Calculated properties

According to harmonic transition-state theory on rev-vdW-DF2, Cl loss from SiCl4* to give SiCl3* and Cl* on the Si-terminated (10-12) facet of TaSi2 already carrying 6.5 I adatoms per nm² (cell cross-section 1.53 nm^2) (remark: this method missed its lab check on clean surfaces' barriers; the surface itself rearranges; an adsorbed state may be short-lived; the barrier may be too high, as the path starts above the reactants' lowest state; the layer rearranges into a higher form than its reference, and a lower one may exist; the search may have missed a lower arrangement of the layer; DFT didn't follow the whole path; may be too fast, as any rise to the separated fragments isn't counted) has a log10 of the forward rate constant in s⁻¹ (200 °C) of -19.4, a log10 of the forward rate constant in s⁻¹ (300 °C) of -13.9 and a log10 of the forward rate constant in s⁻¹ (400 °C) of -10.1. According to ωB97M-V//ωB97X-D3(BJ), the product complex of the gas-phase abstraction Ru(C2H5)Cp(CO)2 + O → Ru(CH3CH)Cp(CO)2 + OH (triplet state) (remark: not checked against measurements) has an enthalpy at 298 K relative to the separated reactants of -56.5 kJ/mol. At the r2SCAN+rVV10 level, a shorted capacitor of tetragonal (P4mm) PbZr0.5Ti0.5O3 (001) between Ir(001) electrodes (16 cation planes thick, ending in (Zr,Ti)O2 below and PbO above, ordered alloy, fcc Ir strained to fit the film, abrupt single-domain model, polarized toward the top interface, planes counted from the interface that the polarization points away from) (remark: not checked against measurements) shows a density of states at the Fermi level in cation plane 7 of 9e-07 per eV per cation, a density of states at the Fermi level in cation plane 8 of 1e-06 per eV per cation, a density of states at the Fermi level in cation plane 9 of 2e-06 per eV per cation, a density of states at the Fermi level in cation plane 10 of 7.9e-06 per eV per cation, a density of states at the Fermi level in cation plane 11 of 3e-05 per eV per cation and a density of states at the Fermi level in cation plane 12 of 0.00011 per eV per cation. According to r2SCAN on HSE06 geometries, a ruthenium interstitial defect (Ru(i)) in α-aluminium oxide (charge +1, spin 1/2, about Ci symmetry, nucleus: O with 4 Al at 1.85 to 1.99 Å, 4.69 Å from the atom with the most spin, mean of 2 alike) has a quadrupole coupling eQVzz/h of ¹⁷O of 2.19 MHz and a net spin on the atom (in its Voronoi cell) of 0.004 electrons. At the RPBE level, Si2N2O (disilicon dinitride oxide) (Cmc2_1, orthorhombic) (sinoite-type structure with c < b < a, uniaxial tensile loading along [100], all other stress components relaxed to zero) shows a true tensile stress (at 1% tensile strain) of 2.76 GPa, a true tensile stress (at 2.5% tensile strain) of 6.93 GPa, a true tensile stress (at 5% tensile strain) of 13.8 GPa, a true tensile stress (at 7.5% tensile strain) of 20.7 GPa, a true tensile stress (at 10% tensile strain) of 27.3 GPa and a true tensile stress (at 12.5% tensile strain) of 33.6 GPa. According to r2SCAN with HSE06 band edges, a gold substitutional on zinc (Au(Zn)) in ordered Mg0.5Zn0.5O (Pmc2_1, orthorhombic) (alloy with ordered site occupancies, growth conditions best suited to forming the defect, μ_Au − μ_Au(elemental) = 0 eV, μ_Zn − μ_Zn(elemental) = -2.18 eV) (remark: the host itself is unstable; the chemical potentials are unsure; not checked against measurements) has a formation energy with Fermi level at valence band top (charge +2) of 0.78 eV, a formation energy with Fermi level at valence band top (charge +1) of 1.71 eV, a formation energy with Fermi level at valence band top (charge 0) of 2.91 eV, a formation energy with Fermi level at valence band top (charge -1) of 5.13 eV and a formation energy with Fermi level in mid gap of 2.91 eV. At the r2SCAN+rVV10//rev-vdW-DF2 level, the reaction Ru(dmpd)2* → Ru(CH3C(CH2)CHC(CH2)CH2)(dmpd)* + H* on Ru(10-15) precovered with 5.9 NH per nm² (1.69 nm² cell, dmpd: 2,4-dimethylpentadienyl) (remark: the same calculation in rev-vdW-DF2 missed its lab check on clean surfaces' barriers; the layer rearranges into a higher form than its reference, and a lower one may exist; the search may have missed a lower arrangement of the layer) shows an activation barrier from the adsorbed reactant of 0.46 eV, an energy of the transition state relative to the gas-phase reactant of -1.74 eV and an energy of the transition state less that on the clean surface, both relative to the gas of 2.92 eV. At the r²SCAN level, an O atom (bonded to 2 Ga and 1 Zn; 2.48 Å from the defect) at an O vacancy (charge 0; the missing O was bonded to 1 Ga and 3 Zn; nearest metals Ga at 1.4 Å, Zn at 1.7 Å, Zn at 1.8 Å, Zn at 2.5 Å and Zn at 3.5 Å) in non-crystalline In–Ga–Zn oxide with [In]:[Ga]:[Zn] = 1:3:6 (remark: such values missed their lab check; a learned potential made the glass) shows a quadrupole coupling C_Q of ¹⁷O of 4.99 MHz and a field-gradient asymmetry η of 0.63. At the RPBE//rev-vdW-DF2 level, CH3CH2OH* → CH3CH2O* + H* on Mo(110) precovered with 1.7 C6H6/nm² (cell cross-section 1.75 nm^2) (remark: any barrier to entering the layer is left out) shows an energy of the transition state relative to the gas-phase reactant of 0.39 eV. At the rev-vdW-DF2//r2SCAN+rVV10 level, the reaction H2S(g) → SH* + H* (dissociative adsorption; SH goes to the Ga atom and H to the Sb atom) at two bonded surface atoms (bare Ga and bare Sb) on clean GaSb(110) surface (periodic surface cell, 1.58 nm²) (remark: not checked against measurements) shows an adsorption energy before reaction (negative if bound) of -0.66 eV and a reaction energy (from the separated reactants to the product) of -0.61 eV. According to BEEF-vdW on rescaled rev-vdW-DF2 geometries, atomic F on the Cu(110) surface (1.8 F atoms/nm², most stable site) (remark: the same calculation in rev-vdW-DF2 missed its lab check on pure metals; has an imaginary mode, so a lower structure may lie near) has an adsorption energy (F taken from gaseous HF minus ½ H2, negative if exothermic) of -0.55 eV. According to r2SCAN molecular dynamics, one impact of a neutral 75 eV Ar atom on Si(100)-(2×1) with Br-saturated dimers (1 Br on each dimer Si) (normal incidence at 0 K, aimed 0.1 Å off the highest Si, the path missing an Br 2.1 Å above the top by 0.77 Å and a top-level Si by 0.10 Å) (remark: the total energy wasn't well conserved; one trajectory, not a mean) has a kinetic energy of the atoms that stay (at the run's end, after 677 fs) of 8.67 eV, a gain in potential energy (at the run's end, after 677 fs) of 24.17 eV and an energy carried off by the damping that stands for the surrounding solid (at the run's end, after 677 fs) of 28.49 eV. At the ωB97M-V//ωB97X-D3(BJ) level, the gas-phase protolysis SiH(N(CH3)2)(OH)2 + H2O → Si(N(CH3)2)(OH)3 + H2 (remark: this method missed its lab check on activation energies) shows an activation enthalpy at 298 K (from separated reactants, singlet path) of 118.2 kJ/mol. At the PBEsol ΔSCF on HSE06 geometries level, an added O atom (bonded to 1 Al at 1.77 Å and 2 Ga at 1.97 to 2.01 Å; 0.8 Å into the amorphous InGa3Zn2O8 from the interface) at interstitial O (charge -2; 0.8 Å into the amorphous InGa3Zn2O8 from the interface) in a stack of amorphous Al2O3 film on amorphous InGa3Zn2O8 (remark: atoms' shifts narrowly missed their lab check; one small model of the interface; includes a wider rearrangement of the stack; atoms move off their sites) shows a core-level O 1s binding-energy shift (relative to the mean line inside the amorphous InGa3Zn2O8 without the defect) of -0.69 eV, an initial-state part of the O 1s shift (relative to the mean line inside the amorphous InGa3Zn2O8 without the defect) of -1.04 eV and a final-state (screening) part of the O 1s shift (relative to the mean line inside the amorphous InGa3Zn2O8 without the defect) of 0.35 eV. At the rev-vdW-DF2 level, OH adsorbed on Ru/Si-terminated CsCl-type RuSi(110) precovered with 14.4 Si per nm² (cell cross-section 0.97 nm^2) (remark: the surface itself rearranges; an adsorbed state may be short-lived) shows a net Bader charge on the adsorbate of -0.81 e, a work function change on adsorption of -0.04 eV and a highest harmonic wavenumber of the adsorbate of 3696 cm-1. According to HSE06 on r2SCAN geometries, an O atom (of a hydroxyl; neighbours Ga at 1.97 Å (which has 5 O), Ga at 1.97 Å (5 O); H at 0.974 Å; 0.97 Å from the defect) at interstitial H (charge +1; as a hydroxyl; nearest metals Ga at 2.4 Å, Ga at 2.5 Å, Ga at 2.9 Å, Ga at 2.9 Å and In at 3.4 Å) in non-crystalline In–Ga–Zn oxide with [In]:[Ga]:[Zn] = 2:3:1 (remark: such values missed their lab check; a learned potential made the glass) has a quadrupole coupling C_Q of ¹⁷O of -6.00 MHz and a field-gradient asymmetry η of 0.80.